First-principles data

DFT-HSE06 gives tetragonal CuZn2GaTe4 (space group I-42m, no. 121) a net magnetic moment μ of 0.00 μ_B/atom.
DFT-r2SCAN gives tetragonal Cu3GaS4 (space group I-42m, no. 121) a D_calc of 4.50 g/cm³, an E_compound − E_competing phases of 0 meV per atom, a cohesive energy E_c of 3.80 eV atom⁻¹ and a D(E_F) of 0.73 per eV per atom.
HSE06, as a correction to r2SCAN+rVV10 gives orthorhombic CuCdGaS3(310) (space group C222_1, no. 20) (against: water) an ionization energy I from DFT-HSE06 of 5.96 eV and an electron affinity (EA) from the HSE06 hybrid functional of 4.03 eV.
DD-r2SCANH with spin-orbit coupling gives Zn5SeS4 (space group I-4) a calculated VBM–CBM gap of 3.69 eV.
r2SCAN+U+rVV10 gives rhombohedral Mn3In2Cl8 (space group R-3m, no. 166) an area-averaged γ of the equilibrium crystal shape (ECS) of 0.19 J/m², a fraction of the Wulff shape covered by the predominant {hkl} family of 48 %, a flatness of the equilibrium crystal shape of 2.22, an elongation of the crystal's equilibrium form of 1, a sphericity Ψ of the equilibrium particle shape of 0.83 and an energy of formation of a 5 nm nanocrystal of -1.346 eV atom⁻¹.
r2SCAN+rVV10 gives orthorhombic AgInSeS (space group I2_12_12_1, no. 24) a modulus of rigidity (G) of 13 GPa and a Young modulus of 37 GPa.
DFT-r2SCAN predicts that a neutral vacancy on the N sublattice in tetragonal ThSnN (space group P4/nmm, no. 129) has a total magnetic moment change ΔM upon vacancy formation of 0.00 μ_B.
DFT-r2SCAN gives A-type yttria (space group P-3m1, no. 164) a D_calc of 5.54 g/cm³, an E_compound − E_competing phases of 55 meV per atom and a cohesive energy E_c of 7.17 eV atom⁻¹. As measured, Y2O3 (Ia-3) has a density of 5.01 g/cm³ (theoretical density) and a cohesive energy of 6.92 eV per atom.
DFT-r2SCAN gives orthorhombic Mg5Rh14B10(111) (space group Fmmm, no. 69) an E_surf of 1.80 J/m².
DFT-r2SCAN gives CdZn2O3 (space group Cc) a fraction of the Wulff shape covered by the predominant {hkl} family of 34 % and a sphericity Ψ of the equilibrium particle shape of 0.90.
DFT-r2SCAN predicts that cubic MgS2 (space group Pa-3, no. 205) has a D_calc of 2.59 g/cm³, an E_compound − E_competing phases of 2 meV per atom and a cohesive energy E_c of 3.64 eV atom⁻¹.
DFT-r2SCAN predicts that a neutral vacancy on the Ga sublattice in orthorhombic Sc2GaTe (space group Cmcm, no. 63) has a total magnetic moment change ΔM upon vacancy formation of 2.02 μ_B.
r2SCAN+U gives triclinic Ca8Cr7AsF40 (space group P-1, no. 2) a volume of 14.3 Å³/atom.
HSE06+D3 predicts that trigonal BiGa35Se36 (space group P3m1, no. 156) has a heat of formation of -0.64 eV atom⁻¹.
DFT-r2SCAN gives hexagonal Hf3Cu4Ge2 (space group P-62m, no. 189) a bulk modulus B_0 of 155 GPa.
DFT-PBEsol predicts that orthorhombic Y8Si11(001) (space group Imm2, no. 44) has an E_surf of 1.22 J/m².